Ni7Co2 (P-31m) | HSE12 | density of states within about 0.2 eV of the Fermi level 0.188 states/eV per atom | spin polarisation near the Fermi level 9.82 % | largest spin moment on one atom 2.091 μB
Ba4GeTeI2 (P2/m), Sb_{Ge} center, site fraction 1/4 | HSE (remark: doubtful: it includes the strain energy of another functional's geometry) | substitution energy -1.6 eV